Crystal; Space group; System; Method; Result
Ba2Bi2Se5; P-3m1; tellurium on the selenium site (next to 3 Bi), substitution level 1/20; v2-sregTM; "calculated largest gap near EF 0.641 eV; calculated E_LUMO − E_HOMO 0.641 eV"
Ca5MgTeS5; Cm; -; DFT-r2SCAN; cell volume per atom 23.8 Å³/atom
SrAg2Bi2; P4/nmm; -; DFT-PBEsol; cell volume per atom 27.4 Å³/atom
Hf3Zr4N7; C2/m; -; MGGAC; N(E) within ~0.4 eV of EF 0.313 states/eV per atom